Computed values

At the PBEsol on HSE06 geometries level, Au on Si's site next to interstitial F in diamond cubic Si [Fd-3m] (charge -1, spin 1/2, about Cs symmetry, nucleus: Si with 3 Si at 2.32 to 2.36 Å and 1 Au at 2.43 Å, with the most spin) (remark: a mean over unlike nuclei or directions; sensitive to the k-mesh) shows a net spin within the atom's Voronoi cell of 0.168 electrons.